MgNiIn3 (P21/m)
functional: r2SCAN
nearest neighbours (Ni–In): 2.60 Å
nearest neighbours (Mg–Ni): 2.81 Å

C₁₅H₁₇AuBrN₅ (P1̄, no. 2)
functional: r²SCAN+rVV10
distance to the next valence band: 0.02 eV

Rb₂PuF₇ (C2/c, no. 15)
functional: r²SCAN+U
electrons per atom (filled shells, F 2p): 5.5
band centre from the valence band top (filled shells, F 2p): -1.64 eV

Pd₆PtAg (P4/mmm, no. 123)
functional: r2SCAN
mean Bader charge (Pd): 0.01 e
mean Bader charge (Pt): -0.19 e
mean Bader charge (Ag): 0.13 e

K₃NaNp₃Se₈ (R3̄m, no. 166)
functional: r²SCAN+rVV10
electrons per atom (filled shells, K 3p): 6.0
band centre from the valence band top (filled shells, K 3p): -13.59 eV
electrons per atom (filled shells, Np 6d): 2.3
electrons per atom (filled shells, Np 5f): 3.9
band centre from the valence band top (filled shells, Np 5f): -0.92 eV
electrons per atom (filled shells, Se 4p): 4.6

Ba₂HIO₆ (Cm, no. 8)
functional: HSE06
calculated least direct gap: 4.24 eV
calculated band gap with spin-orbit coupling: 4.25 eV
calculated least direct gap with spin-orbit coupling: 4.25 eV

CaCuGa (Pnma, no. 62)
functional: r2SCAN
width of hyperbolic range: 0.00 eV
mean interband ε2 from 800 to 2500 nm: 36

sulvanite-type copper vanadium selenide
functional: GW (G0W0 from r²SCAN)
quasiparticle weight at valence top: 0.71
quasiparticle weight at conduction bottom: 0.68

BaPd₂InSn (P4/nmm, no. 129)
functional: r2SCAN
states at the Fermi level per eV per atom of its element (Ba 5d): 0.44
states at the Fermi level per eV per atom of its element (Pd 4d): 0.20
states at the Fermi level per eV per atom of its element (In 5s): 0.076
states at the Fermi level per eV per atom of its element (In 5p): 0.55
states at the Fermi level per eV per atom of its element (Sn 5s): 0.063
states at the Fermi level per eV per atom of its element (Sn 5p): 0.53

Eu2MgH6 (P-3m1)
functional: r2SCAN
hole mass (in the ab plane): 2.9 m_e
hole mass (along c): 0.57 m_e

UPtGe (Imm2)
functional: r2SCAN
largest spin moment within a sphere: 2.34 μB

ZnGa₅Al₄ (C2/m, no. 12)
functional: r2SCAN
resistivity times mean free path along worst axis: 10.4 ×10⁻¹⁶ Ω m²